Calculated properties

According to DFT-LDA, a (010) slab of HfNbO4 in Pmmn (7.2 Å film) has an IP of 3.7 eV.